[DFT (r2SCAN)] VPt8(110) surface [#139], thickness t = 5.9 Å: surface energy = 1.87 J/m^2
[DFT (PBEsol)] CaZn2GaAl(100) surface [#119], thickness t = 4.1 Å: surface energy = 1.09 J/m^2
[r²SCAN+SOC] Ag6ZnGa5(010) surface [#12], thickness t = 13.1 Å (remark: doubtful: it includes the strain energy of another functional's geometry): surface energy = 0.73 J/m^2
[rMS-RPBEl] Ni3Au2In2 [R-3m], (0001) surface, 20.0 Å film (remark: doubtful: it includes the strain energy of another functional's geometry): surface energy = 1.09 J/m^2
[PET-OMat-S (machine-learned potential)] Cs2TaBr6(0001) surface [#164], thickness t = 12.5 Å: surface energy = 0.01 J/m^2
[DFT (PBEsol)] Sc7Ge2Te2(010) surface [#44], thickness t = 6.9 Å: surface energy = 1.59 J/m^2
[r²SCAN+rVV10] SrPtAuSn2(100) surface [#129], thickness t = 9.4 Å (remark: doubtful: it includes the strain energy of another functional's geometry): surface energy = 0.97 J/m^2
[SevenNet-0 (machine-learned potential)] TlSbTeO6(11-20) surface [#149], thickness t = 10.6 Å: surface energy = 0.67 J/m^2
[HSE12s] Ti2NiAl3(10-10) surface [#194], thickness t = 13.2 Å (remark: doubtful: it includes the strain energy of another functional's geometry): surface energy = 1.83 J/m^2
[SevenNet-0 (machine-learned potential)] dilithium oxide(100) surface [#136], thickness t = 10.7 Å: surface energy = 0.67 J/m^2
[DFT (r2SCAN)] YScInN3 [Pmmn], (010) surface, 9.4 Å film: surface energy = 1.02 J/m^2
[DFT (PBEsol)] Sc5GaTe4(100) surface [#87], thickness t = 9.1 Å: surface energy = 0.90 J/m^2
[DFT (PBEsol)] Zr2MoN3(100) surface [#12], thickness t = 11.4 Å: surface energy = 2.48 J/m^2
[vdW-DF] Ir3Zn(100) surface [#139], thickness t = 7.6 Å (remark: doubtful: it includes the strain energy of another functional's geometry): surface energy = 2.42 J/m^2
[DFT (r2SCAN)] Hf2Rh2Au [P4/mbm], (100) surface, 11.0 Å film: surface energy = 1.84 J/m^2
[EAM (force field)] TiFe3Al2(110) surface [#123], thickness t = 12.2 Å: surface energy = 1.44 J/m^2